First-principles data

Within LAK on r2SCAN geometries, a Ga atom (bonded to 4 O; 2.70 Å from the defect) at interstitial H (charge +1; as a hydroxyl; nearest metals Ga at 2.4 Å, In at 2.6 Å, Ga at 2.7 Å, Ga at 2.9 Å and Ga at 3.0 Å) in amorphous InGaO_x (In/Ga = 1/5) (remark: such values missed their lab check; a learned potential made the glass) is found to have a quadrupole coupling C_Q of ⁷¹Ga of 14.3 MHz.
A Ga atom (bonded to 5 O; 3.95 Å from the defect) at an O vacancy holding two H (charge +2; as one H on metal and a hydroxyl; the missing O was bonded to 3 Ga and 1 Zn; nearest metals Ga at 1.8 Å, Ga at 2.0 Å, Ga at 2.4 Å, Zn at 2.7 Å and Ga at 3.5 Å) in In-Ga-Zn oxide (amorphous, 1:4:1 metal atomic ratio) was studied in DFT-r2SCAN (remark: such values missed their lab check; a learned potential made the glass), where its quadrupole coupling C_Q of ⁷¹Ga equals 17.2 MHz and its field-gradient asymmetry η equals 0.54.
A Ga atom (bonded to 5 O at 1.83 to 2.16 Å) in amorphous Ga2O3 (defect-free, quenched sample 5) was studied in DFT-r2SCAN (remark: such values missed their lab check; a learned potential made the glass), where its quadrupole coupling C_Q of ⁷¹Ga equals -20.8 MHz and its field-gradient asymmetry η equals 0.12.
A Ga atom (bonded to 4 O; 3.86 Å from the defect) at interstitial H (charge +1; as a hydroxyl; nearest metals Ga at 2.3 Å, Ga at 2.4 Å, Ga at 2.5 Å, Ga at 2.6 Å and Ga at 3.4 Å) in amorphous Ga-Zn oxide (Ga:Zn = 5:1) was studied in DFT-r2SCAN (remark: such values missed their lab check; a learned potential made the glass; includes a lasting rearrangement of the glass), where its quadrupole coupling C_Q of ⁷¹Ga equals 21.5 MHz and its field-gradient asymmetry η equals 0.19.
A Ga atom (with a share of the trapped electrons; neighbours O at 1.92, 1.92 and 1.99 Å; nearest metal In at 2.72 Å; 2.61 Å from the defect) at interstitial H (charge -1; as a hydroxyl; nearest metals Ga at 2.3 Å, Ga at 2.4 Å, In at 2.5 Å, Ga at 2.6 Å and In at 2.9 Å) in In-Ga-Zn oxide (amorphous, 1:2:1 metal atomic ratio) was studied in HSE06 on r2SCAN geometries (remark: such values missed their lab check; a learned potential made the glass; metals trap two of the electrons, and in HSE06 such forms are almost never as stable as charge +1; includes a lasting rearrangement of the glass), where its quadrupole coupling C_Q of ⁷¹Ga equals 24.6 MHz and its field-gradient asymmetry η equals 0.64.
Within HSE06 on r2SCAN geometries, a Ga atom (bonded to 6 O at 1.93 to 2.16 Å) in amorphous InGaO_x (In/Ga = 3/1) (undefected host, quenched structure no. 8) (remark: such values missed their lab check; a learned potential made the glass) is found to have a quadrupole coupling C_Q of ⁷¹Ga of 20.6 MHz.
Within DFT-r2SCAN, a Ga atom (bonded to 4 O at 1.82 to 1.99 Å) in amorphous GaZnO_x (Ga/Zn = 2/1) (undefected host, quenched structure no. 4) (remark: such values missed their lab check; a learned potential made the glass) is found to have a quadrupole coupling C_Q of ⁷¹Ga of 25.7 MHz and a field-gradient asymmetry η of 0.61.
Within DFT-r2SCAN, a Ga atom (neighbours O at 1.81, 1.83, 1.89 and 1.91 Å; nearest metal Ga at 2.63 Å; 2.86 Å from the defect) at an O vacancy (charge +2; the missing O was bonded to 2 In, 1 Ga and 1 Zn; nearest metals Zn at 2.3 Å, In at 2.5 Å, In at 2.7 Å, Ga at 2.9 Å and In at 3.1 Å) in In-Ga-Zn oxide (amorphous, 3:1:1 metal atomic ratio) (remark: such values missed their lab check; a learned potential made the glass; the sign means little, as η is near 1) is found to have a quadrupole coupling C_Q of ⁷¹Ga of -24.8 MHz and a field-gradient asymmetry η of 0.95.
Within HSE06 on r2SCAN geometries, a Ga atom (bonded to 5 O; 3.92 Å from the defect) at an O vacancy (charge +2; the missing O was bonded to 1 In and 2 Ga; nearest metals Ga at 2.0 Å, Ga at 2.3 Å, In at 2.5 Å, Ga at 2.9 Å and Ga at 3.1 Å) in amorphous In-Ga oxide (In:Ga = 1:2) (remark: such values missed their lab check; a learned potential made the glass) is found to have a quadrupole coupling C_Q of ⁷¹Ga of 24.2 MHz.
Within DFT-r2SCAN, a Ga atom (bonded to 5 O at 1.89 to 2.19 Å) in amorphous In-Ga-Zn oxide (In:Ga:Zn = 2:3:1) (defect-free, quenched sample 5) (remark: such values missed their lab check; a learned potential made the glass) is found to have a quadrupole coupling C_Q of ⁷¹Ga of -7.6 MHz and a field-gradient asymmetry η of 0.77.
Within LAK on r2SCAN geometries, a Ga atom (bonded to 4 O; 3.79 Å from the defect) at an O vacancy with one H 4.0 Å away (charge -1; as H on metal; the missing O was bonded to 1 In, 1 Ga and 1 Zn; the metals nearest to the vacant site are Ga at 1.4 Å, In at 1.7 Å, Zn at 2.2 Å, Zn at 3.3 Å and In at 3.5 Å) in InGaZnO₄ in the amorphous state (remark: such values missed their lab check; a learned potential made the glass; metals trap two of the electrons, and in HSE06 such forms are almost never as stable as charge +1) is found to have a quadrupole coupling C_Q of ⁷¹Ga of -9.4 MHz.
Within DFT-r2SCAN, a Ga atom (bonded to 4 O; 3.78 Å from the defect) at an O vacancy holding two H (charge 0; as two H on metals; the missing O was bonded to 2 Ga and 1 Zn; nearest metals Ga at 1.7 Å, Ga at 2.0 Å, Zn at 2.4 Å, Zn at 3.0 Å and Zn at 3.3 Å) in amorphous GaZnO_x (Ga/Zn = 1/1) (remark: such values missed their lab check; a learned potential made the glass; the sign means little, as η is near 1) is found to have a quadrupole coupling C_Q of ⁷¹Ga of 12.8 MHz and a field-gradient asymmetry η of 0.94.